Calculated properties

formula	case	functional	remark	energy of molecular adsorption, with negative values meaning bound [eV]
pristine Cu(110)	MoCl5 adsorbed, lateral cell area: 1.08 nm²	RPBE//r2SCAN+rVV10	not checked against measurements	-2.18
pristine Mo(110)	H2 adsorbed on a full inhibitor layer of pyridine (bound by pyridine → C5H4N* + ½ H2; 4.6 per nm²), lateral cell area: 1.54 nm²	optB88-vdW//r2SCAN+rVV10	r2SCAN+rVV10 missed its lab check on layers' densities and losses	-0.09
TiN(100) (clean surface)	tricarbonyl(trimethylenemethane)ruthenium adsorbed on a full inhibitor layer of acetone (bound by acetone → C3H5O* + ½ H2; 3.4 per nm²), less one molecule per cell,, lateral cell area: 1.78 nm²	optB88-vdW//r2SCAN+rVV10	not checked against measurements	-0.95
pristine W(110)	tetrakis(dimethylamido)hafnium adsorbed on a full inhibitor layer of phenylphosphonic acid (bound by PhPO3H2 → PC6H6O3* + ½ H2; 2.0 per nm²), lateral cell area: 1.48 nm²	rev-vdW-DF2//r2SCAN+rVV10	not checked against measurements	-0.83
amorphous HfO$_{2}$ with 6.7 OH per 100 Å² of surface	(cyclopentadienyl)trimethoxohafnium adsorbed on a full inhibitor layer of acetylacetone (enol) (bound by Hacac + OH* → C5H7O2* + H2O; 3.3 per nm²), lateral cell area: 1.19 nm²	optB88-vdW//r2SCAN+rVV10	not checked against measurements; one patch of a glass that a learned potential made	-0.91
amorphous SiO$_{2}$ with 4.1 OH per 100 Å² of surface	tetrakis(dimethylamido)hafnium adsorbed on a full inhibitor layer of (dimethylamino)dimethyl(octyl)silane (bound by SiMe2(nOct)(NMe2) + H* → SiC10H23* + C2H7N; 2.8 per nm²), lateral cell area: 1.45 nm²	r2SCAN+rVV10	not checked against measurements; one patch of a glass that a learned potential made; the slab has a lower form	-1.02
pristine Co(0001)	tris(acetylacetonato)ruthenium adsorbed, lateral cell area: 1.47 nm²	RPBE//r2SCAN+rVV10	not checked against measurements; crowded by its periodic images; the adsorbed molecule has a nearly broken bond	2.09
wurtzite CoO(0001) with 5.7 bridging OH per nm² (a model of cobalt's native oxide), carrying the product of Ru(tmm)(CO)3 → C7H5O3Ru* + H* (by C-H scission, and then H2O leaves to the gas, taking the surface's OH with it)	H2 adsorbed, lateral cell area: 1.40 nm²	rev-vdW-DF2//r2SCAN+rVV10	not checked against measurements; the precursor's own reaction is doubtful; this method nearly closes the oxide's gap	0.02
pristine Ru(0001)	bis(diethylamino)silane adsorbed on a full inhibitor layer of butanethiol (bound by BuSH → C4H9S* + ½ H2; 5.7 per nm²), lateral cell area: 1.57 nm²	rev-vdW-DF2//r2SCAN+rVV10	not checked against measurements	-0.53
hydroxylated monoclinic ZrO2(-111), with 4.5 bridging OH per nm²	tricarbonyl(cycloheptatriene)molybdenum adsorbed, 1.33 nm² cell	ωB97M-V//r2SCAN+rVV10	not checked against measurements; a lower, reacted state exists; includes a rearrangement of the surface	-1.17
bare C54-phase TiSi$_{2}$(001)	(benzene)(1,3-cyclohexadiene)ruthenium adsorbed, lateral cell area: 1.57 nm²	RPBE//r2SCAN+rVV10	not checked against measurements; the adsorbed molecule has a nearly broken bond; the slab has a lower form	-0.95
bare a-Al$_{2}$O$_{3}$	bis(ethylcyclopentadienyl)ruthenium adsorbed on a full inhibitor layer of aniline (bound by aniline → C6H6N* + H*; 2.7 per nm²), less one molecule per cell,, lateral cell area: 1.11 nm²	optB88-vdW//r2SCAN+rVV10	not checked against measurements; crowded by its periodic images; one patch of a glass that a learned potential made	-1.68